Simulation summary

At the PBE+D3(BJ) level, a nanosheet of WMoS₂Se₂ (#8) (2-layer slab) (remark: doubtful) shows a mean electron effective mass of 1.19 m_e.
At the DFT-PBEsol level, YNbO₄ (#4) shows a mean electron effective mass of 1.48 m_e.